Formula & Symmetry & Method & Magnetic moment [μ_B/atom] \\
\hline
Sr5Mn2N6 & C2/c & DFT (r2SCAN) & 0.00 \\
barium thorium telluride BaThTe$_4$ & C2/m & r2SCAN+rVV10 & 0.00 \\